Calculated properties

* dissociation of adsorbed SiH into adsorbed H and adsorbed Si on the Si-terminated CoSi2(111) surface: rev-vdW-DF2 Si-H bond length in the transition state (breaking bond) 1.60 Å, transition-state imaginary-mode wavenumber with immobile slab atoms, sign dropped 530 1/cm, transition-state net Bader charge of the adsorbate 0.03 e, zero-point vibrational energy correction to the forward reaction barrier -0.08 eV
* SiH4* + F* → SiH3* + HF* on the Si-terminated C49-TiSi2(021) surface (lattice parameters a < c < b): rev-vdW-DF2 (remark: a lower path, on which other bonds change too, may exist) Si-H bond length in the transition state (breaking bond) 1.81 Å, transition-state H–F distance for the bond being formed 1.31 Å, transition-state imaginary-mode wavenumber with immobile slab atoms, sign dropped 755 1/cm, transition-state net Bader charge of the adsorbate -0.55 e, zero-point vibrational energy correction to the forward reaction barrier -0.11 eV